[r²SCAN] CuHgTeI in Pna21: shear modulus of elasticity = 11 GPa, Young's modulus = 29 GPa